HSE06 ΔSCF on r2SCAN geometries run on InGaZnO4 with an amorphous structure, Ga atom (neighbours O at 1.85, 1.85 and 1.87 Å; H at 1.59 Å; nearest metal Ga at 3.03 Å; 1.59 Å from the defect) at an O vacancy holding two H (charge 0; as two H on metals; the missing O was bonded to 1 In and 2 Ga; nearest metals Ga at 2.0 Å, Ga at 2.0 Å, In at 2.4 Å, Zn at 2.9 Å and Zn at 3.0 Å) (remark: not checked against measurements; a learned potential made the glass) finished: XPS chemical shift ΔEb of the Ga 2p level relative to its mean in the defect-free film = 0.15 eV
r2SCAN ΔSCF run on monoclinic Ga2O3, O(i)-Si(Ga), charge -1, on the Ga site with 4 O at 1.84 to 1.87 Å, atom: Ga with 5 O at 1.87 to 1.99 Å, 1.9 Å from the defect (remark: such values missed their lab check, which had only other elements) finished: Ga 2p binding energy shift with respect to the corresponding site in the pristine bulk = -0.70 eV, Ga 2p XPS chemical shift vs. the mean of all gallium sites in the defect-free crystal = -0.66 eV, Ga 2p initial-state CLS vs. the equivalent site in defect-free bulk = -0.73 eV, final-state contribution to the Ga 2p core-level shift relative to the same site in the perfect crystal = 0.03 eV